With r²SCAN, we obtain for HfZr3C2 [R3m] a mass density of 7.71 g cm⁻³, an energy relative to the most stable decomposition products of 32 meV atom⁻¹, an E_coh of 7.16 eV atom⁻¹ and a DOS at EF of 0.55 per eV per atom. With r²SCAN, we obtain for CuIr2O5 [Pc] an atomic volume of 10 Å^3/atom. With r²SCAN, we obtain for NbO(PO4) [Pnma] a magnetization M of 0.0 μB/atom. With r²SCAN, we obtain for MgHfAl [C2/m] (no spin) a calculated band gap of 0.0 eV. With r²SCAN, we obtain for Co2PdZn2 [P4/nmm] an elastic shear modulus of 58 GPa and an E-modulus of 154 GPa. Calculations on BiAlO3 [Pnma] (no spin) with r²SCAN yield an atomic volume of 13 Å^3/atom. Calculations on Co2BPSe6 [R3] with r2SCAN+rVV10 yield an atomic volume of 19 Å^3/atom. With r2SCAN+rVV10, we obtain for BaIn2BiSb [P-3m1] a magnetization M of 0.0 μB/atom. With HSE06, we obtain for NaBaAlO3 [C2/c] a calculated band gap of 4.8 eV. Calculations on Zr5Ge4 [P41212] with r²SCAN yield a mass density of 7.13 g cm⁻³, an energy relative to the most stable decomposition products of -36 meV atom⁻¹, an E_coh of 5.81 eV atom⁻¹ and a DOS at EF of 0.57 per eV per atom. Calculations on Ba2Sr2MnFeTa2O12 [C2/m] with r²SCAN yield a maximum on-site magnetic moment of 3.94 Bohr magnetons, a volume magnetization μ0M of 0.00 T and an energy advantage of parallel spin alignment over the best alternative arrangement of -12 meV per magnetic atom. With r²SCAN, we obtain for Th8PaNi18Ir27 [P6/mmm] an E-modulus of 262 GPa. With HSE06, we obtain for YbSc2S4 [Pnma] an atomic volume of 21 Å^3/atom. Calculations on Hf2Ag3B3 [C2/c] with r²SCAN yield a magnetization M of 0.0 μB/atom. Calculations on thorium mononitride (ThN) [P63/mmc] with r²SCAN yield an elastic shear modulus of 90 GPa and an E-modulus of 229 GPa. Calculations on CeBN [Cmcm] with r²SCAN yield a formation energy from the elements of -1.3 eV atom⁻¹. Calculations on LaNbO3 [P4/mbm] with r²SCAN yield an atomic volume of 13 Å^3/atom. Calculations on Y2Co3Ni [R-3m] with r²SCAN yield a maximum on-site magnetic moment of 1.57 Bohr magnetons, a volume magnetization μ0M of 0.39 T, an absolute value of the spin polarization at EF of 26 % and an energy advantage of parallel spin alignment over the best alternative arrangement of 5 meV per magnetic atom. With PBEsol, we obtain for the (12-30) facet of Nd3Tb3CrBiTe [P-6] a surface energy of 0.9 J/m2. With r2SCAN+rVV10, we obtain for InHfPSe6 [C2/m] a mass density of 5.57 g cm⁻³, an energy relative to the most stable decomposition products of 45 meV atom⁻¹ and an E_coh of 3.95 eV atom⁻¹. Calculations on SrC3 [C2/m] with r2SCAN+rVV10 yield a mass density of 3.35 g cm⁻³, an energy relative to the most stable decomposition products of -6 meV atom⁻¹, an E_coh of 6.41 eV atom⁻¹ and a DOS at EF of 0.13 per eV per atom. Calculations on Sc6Co8Ir8Si7 [Fm-3m] with r²SCAN yield an elastic shear modulus of 100 GPa and an E-modulus of 256 GPa. Calculations on CoGa2TiO6 [Pnnm] with r2SCAN+U yield a magnetization M of 0.0 μB/atom. With r2SCAN+rVV10, we obtain for Mn12As3NTe6 [Cm] a formation energy from the elements of -0.5 eV atom⁻¹.